r2SCAN+rVV10//rev-vdW-DF2 predicts that C$_{2}$H$_{4}$* on Rh(211) (A = 1.07 nm²) (remark: the slab's lower magnetic state isn't used) has a mean adsorption energy per adsorbate (negative if bound) (6.6 per nm²) of -1.28 eV.
RPBE//rev-vdW-DF2 gives NO* on Ru(0001) (A = 1.02 nm²) a mean adsorption energy per adsorbate (negative if bound) (1.0 per nm²) of -2.18 eV, a mean adsorption energy per adsorbate (negative if bound) (3.9 per nm²) of -2.09 eV, a mean adsorption energy per adsorbate (negative if bound) (7.9 per nm²) of -2.02 eV, a mean adsorption energy per adsorbate (negative if bound) (9.8 per nm²) of -1.95 eV, a mean adsorption energy per adsorbate (negative if bound) (11.8 per nm²) of -1.91 eV and a mean adsorption energy per adsorbate (negative if bound) (13.8 per nm²) of -1.63 eV.
r2SCAN+rVV10//rev-vdW-DF2 predicts that the NO/MoSi$_{2}$(110) adlayer (tetragonal, Mo/Si-terminated substrate) (A = 1.25 nm²) (remark: not checked against measurements; the surface itself rearranges) has a mean adsorption energy per adsorbate (negative if bound) (12.0 per nm²) of -1.62 eV.
r2SCAN+rVV10//rev-vdW-DF2 predicts that AlF* on Mo(111) (A = 1.2 nm²) (remark: not checked against measurements; at best metastable in rev-vdW-DF2) has a mean adsorption energy per adsorbate (negative if bound) (12.5 per nm²) of -3.53 eV.